First-principles data

When a metal with a share of the trapped electrons at interstitial H (charge -1; with two electrons trapped on metals) in amorphous indium-gallium oxide (1:5 In:Ga) is calculated with LAK on r²SCAN geometries (remark: such values missed their lab check, which had only other elements; a learned potential made the glass; some sites include a lasting rearrangement of the glass; most sites are probably less stable than at charge +1), the mean abs(C_Q) of ¹¹⁵In over 8 sites where the atom is In is 345 MHz, the smallest absolute ¹¹⁵In quadrupole coupling constant C_Q among 8 sites where the atom is In is 227 MHz, the max abs(C_Q) for ¹¹⁵In over 8 sites where that atom is In is 407 MHz and the site-to-site variation in the absolute ¹¹⁵In quadrupole coupling constant C_Q (1σ, 8 indium sites) is 59 MHz.
When the metal atom (of those within 4 Å) whose 1s level changes most at an O vacancy (charge +2) in non-crystalline In–Ga–Zn oxide with [In]:[Ga]:[Zn] = 1:1:4 is calculated with HSE06 on r²SCAN geometries (remark: such values missed their lab check, which had only other elements; a learned potential made the glass; some sites include a lasting rearrangement of the glass), the mean abs(C_Q) of ¹¹⁵In over 4 sites where the atom is In is 274 MHz, the smallest absolute ¹¹⁵In quadrupole coupling constant C_Q among 4 sites where the atom is In is 197 MHz, the max abs(C_Q) for ¹¹⁵In over 4 sites where that atom is In is 350 MHz and the site-to-site variation in the absolute ¹¹⁵In quadrupole coupling constant C_Q (1σ, 4 indium sites) is 76 MHz.
We ran LAK on r²SCAN geometries on the metal atom (of those within 4 Å) whose 1s level changes most at an O vacancy (charge +2) in amorphous In-Zn oxide (In:Zn = 5:1) (remark: such values missed their lab check, which had only other elements; a learned potential made the glass; some sites aren't minima in HSE06; some sites include a lasting rearrangement of the glass) and found that its mean abs(C_Q) of ¹¹⁵In over 7 sites where the atom is In is 264 MHz, its smallest absolute ¹¹⁵In quadrupole coupling constant C_Q among 7 sites where the atom is In is 142 MHz, its max abs(C_Q) for ¹¹⁵In over 7 sites where that atom is In is 488 MHz and its site-to-site variation in the absolute ¹¹⁵In quadrupole coupling constant C_Q (1σ, 7 indium sites) is 109 MHz.
When the nearest metal to an H on metal at an O vacancy holding two H (charge 0) in non-crystalline In–Ga–Zn oxide with [In]:[Ga]:[Zn] = 1:1:2 is calculated with HSE06 on r²SCAN geometries (remark: such values missed their lab check, which had only other elements; a learned potential made the glass; some sites include a lasting rearrangement of the glass), the mean abs(C_Q) of ¹¹⁵In over 5 sites where the atom is In is 336 MHz, the smallest absolute ¹¹⁵In quadrupole coupling constant C_Q among 5 sites where the atom is In is 202 MHz, the max abs(C_Q) for ¹¹⁵In over 5 sites where that atom is In is 469 MHz and the site-to-site variation in the absolute ¹¹⁵In quadrupole coupling constant C_Q (1σ, 5 indium sites) is 98 MHz.
We ran HSE06 on r²SCAN geometries on a metal with a share of the trapped electrons at an O vacancy (charge 0) in amorphous In-Zn oxide (In:Zn = 1:5) (remark: such values missed their lab check, which had only other elements; a learned potential made the glass; some sites may ionize in a larger cell) and found that its mean abs(C_Q) of ¹¹⁵In over 5 sites where the atom is In is 183 MHz, its smallest absolute ¹¹⁵In quadrupole coupling constant C_Q among 5 sites where the atom is In is 97 MHz, its max abs(C_Q) for ¹¹⁵In over 5 sites where that atom is In is 314 MHz and its site-to-site variation in the absolute ¹¹⁵In quadrupole coupling constant C_Q (1σ, 5 indium sites) is 88 MHz.
When the metal atom (of those within 4 Å) whose 1s level changes most at interstitial H (charge +1) in amorphous InGaZnO4 (cooled at 270 K/ps) is calculated with LAK on r²SCAN geometries (remark: such values missed their lab check, which had only other elements; a learned potential made the glass; some sites include a lasting rearrangement of the glass), the mean abs(C_Q) of ¹¹⁵In over 8 sites where the atom is In is 224 MHz, the smallest absolute ¹¹⁵In quadrupole coupling constant C_Q among 8 sites where the atom is In is 87 MHz, the max abs(C_Q) for ¹¹⁵In over 8 sites where that atom is In is 313 MHz, the site-to-site variation in the absolute ¹¹⁵In quadrupole coupling constant C_Q (1σ, 8 indium sites) is 80 MHz, the 3-site mean of the magnitude of C_Q = eQV_zz/h for In-115 bound to 5 O is 198 MHz and the 4-site mean of the magnitude of C_Q = eQV_zz/h for In-115 bound to 6 O is 238 MHz.
We ran LAK on r²SCAN geometries on a metal with a share of the trapped electrons at interstitial H (charge -1; with two electrons trapped on metals) in non-crystalline In–Ga–Zn oxide with [In]:[Ga]:[Zn] = 5:1:3 (remark: such values missed their lab check, which had only other elements; a learned potential made the glass; most sites may ionize in a larger cell; some sites aren't minima in HSE06; most sites include a lasting rearrangement of the glass; most sites are probably less stable than at charge +1) and found that its mean abs(C_Q) of ¹¹⁵In over 21 sites where the atom is In is 248 MHz, its smallest absolute ¹¹⁵In quadrupole coupling constant C_Q among 21 sites where the atom is In is 125 MHz, its max abs(C_Q) for ¹¹⁵In over 21 sites where that atom is In is 433 MHz, its site-to-site variation in the absolute ¹¹⁵In quadrupole coupling constant C_Q (1σ, 21 indium sites) is 75 MHz, its 4-site mean of the magnitude of C_Q = eQV_zz/h for In-115 bound to 3 O is 330 MHz and its 12-site mean of the magnitude of C_Q = eQV_zz/h for In-115 bound to 4 O is 236 MHz.
When a metal with a share of the trapped electrons at an O vacancy holding one H (charge -1; with two electrons trapped on metals) in non-crystalline In–Ga–Zn oxide with [In]:[Ga]:[Zn] = 5:1:6 is calculated with LAK on r²SCAN geometries (remark: such values missed their lab check, which had only other elements; a learned potential made the glass; most sites may ionize in a larger cell; some sites aren't minima in HSE06; some sites include a lasting rearrangement of the glass; most sites are probably less stable than at charge +1), the mean abs(C_Q) of ¹¹⁵In over 14 sites where the atom is In is 256 MHz, the smallest absolute ¹¹⁵In quadrupole coupling constant C_Q among 14 sites where the atom is In is 96 MHz, the max abs(C_Q) for ¹¹⁵In over 14 sites where that atom is In is 382 MHz, the site-to-site variation in the absolute ¹¹⁵In quadrupole coupling constant C_Q (1σ, 14 indium sites) is 85 MHz, the 4-site mean of the magnitude of C_Q = eQV_zz/h for In-115 bound to 3 O is 311 MHz and the size of the quadrupole coupling C_Q of ¹¹⁵In (mean over the 4 sites where it's bonded to 3 O and 1 H) is 305 MHz.
We ran LAK on r²SCAN geometries on the metal atom (of those within 4 Å) whose 1s level changes most at interstitial H (charge +1) in In2O3 (amorphous) (remark: such values missed their lab check, which had only other elements; a learned potential made the glass; some sites aren't minima in HSE06; some sites include a lasting rearrangement of the glass) and found that its mean abs(C_Q) of ¹¹⁵In over 16 sites where the atom is In is 203 MHz, its smallest absolute ¹¹⁵In quadrupole coupling constant C_Q among 16 sites where the atom is In is 80 MHz, its max abs(C_Q) for ¹¹⁵In over 16 sites where that atom is In is 284 MHz, its site-to-site variation in the absolute ¹¹⁵In quadrupole coupling constant C_Q (1σ, 16 indium sites) is 61 MHz, its 8-site mean of the magnitude of C_Q = eQV_zz/h for In-115 bound to 5 O is 217 MHz and its 7-site mean of the magnitude of C_Q = eQV_zz/h for In-115 bound to 6 O is 185 MHz.
We ran r²SCAN on the nearest metal to an H on metal at an O vacancy holding one H (charge +1) in amorphous In-Ga-Zn oxide (In:Ga:Zn = 3:1:2) (remark: such values missed their lab check, which had only other elements; a learned potential made the glass; some sites aren't minima in HSE06; some sites include a lasting rearrangement of the glass) and found that its mean abs(C_Q) of ¹¹⁵In over 9 sites where the atom is In is 205 MHz, its smallest absolute ¹¹⁵In quadrupole coupling constant C_Q among 9 sites where the atom is In is 97 MHz, its max abs(C_Q) for ¹¹⁵In over 9 sites where that atom is In is 291 MHz, its site-to-site variation in the absolute ¹¹⁵In quadrupole coupling constant C_Q (1σ, 9 indium sites) is 63 MHz, its size of the quadrupole coupling C_Q of ¹¹⁵In (mean over the 6 sites where it's bonded to 4 O and 1 H) is 194 MHz and its size of the quadrupole coupling C_Q of ¹¹⁵In (mean over the 3 sites where it's bonded to 5 O and 1 H) is 228 MHz.
When a metal with a share of the trapped electrons at an O vacancy (charge 0) in non-crystalline In–Ga–Zn oxide with [In]:[Ga]:[Zn] = 10:1:1 is calculated with HSE06 on r²SCAN geometries (remark: such values missed their lab check, which had only other elements; a learned potential made the glass; most sites may ionize in a larger cell; some sites include a lasting rearrangement of the glass), the mean abs(C_Q) of ¹¹⁵In over 27 sites where the atom is In is 192 MHz, the smallest absolute ¹¹⁵In quadrupole coupling constant C_Q among 27 sites where the atom is In is 71 MHz, the max abs(C_Q) for ¹¹⁵In over 27 sites where that atom is In is 371 MHz, the site-to-site variation in the absolute ¹¹⁵In quadrupole coupling constant C_Q (1σ, 27 indium sites) is 70 MHz, the 3-site mean of the magnitude of C_Q = eQV_zz/h for In-115 bound to 3 O is 261 MHz and the 15-site mean of the magnitude of C_Q = eQV_zz/h for In-115 bound to 4 O is 191 MHz.
We ran r²SCAN on a metal with a share of the trapped electrons at an O vacancy (charge 0) in amorphous indium-zinc oxide (1:2 In:Zn) (remark: such values missed their lab check, which had only other elements; a learned potential made the glass; some sites may ionize in a larger cell; some sites aren't minima in HSE06; some sites include a lasting rearrangement of the glass) and found that its mean abs(C_Q) of ¹¹⁵In over 10 sites where the atom is In is 241 MHz, its smallest absolute ¹¹⁵In quadrupole coupling constant C_Q among 10 sites where the atom is In is 48 MHz, its max abs(C_Q) for ¹¹⁵In over 10 sites where that atom is In is 459 MHz, its site-to-site variation in the absolute ¹¹⁵In quadrupole coupling constant C_Q (1σ, 10 indium sites) is 116 MHz, its 4-site mean of the magnitude of C_Q = eQV_zz/h for In-115 bound to 3 O is 318 MHz and its 3-site mean of the magnitude of C_Q = eQV_zz/h for In-115 bound to 4 O is 237 MHz.